Simulation summary

orthorhombic NiS<sub>2</sub> (nickel disulfide) (space group Pnnm), (100) facet, film 18.1 angstroms in thickness by r2SCAN+rVV10 -> near-Fermi-level density of states (DOS, window half-width ≈ 0.2 eV) 0.711 states/eV per atom